DFT results

wurtzite ZnO [P6₃mc, #186], (S_{O} + V_{O}) complex, charge +1, spin 1/2, about Cs symmetry, nucleus: Zn with 3 O at 1.93 to 1.94 Å, 3.07 Å from the atom with the most spin, mean of 2 alike; DD-PBE0 on HSE06 geometries (remark: this charge is never the stable one); quadrupole coupling constant of ⁶⁷Zn: 41.6 MHz; Voronoi atomic spin population ρ: 0.168 electrons